YNi (No. 221) by r²SCAN+rVV10 (remark: doubtful: it includes the strain energy of another functional's geometry) => energy relative to the Pnma structure 55.62 meV/atom
calcium hydride (No. 136) by DFT-PBE => energy relative to the Pnma structure 110.9 meV/atom
Al2SiO5 (Cmcm) by DFT (LDA) (remark: doubtful: it includes the strain energy of another functional's geometry) => energy relative to the Pnma structure 41.32 meV/atom
calcium fluoride (No. 123) by DFT-PBE => energy relative to the Pnma structure 188.1 meV/atom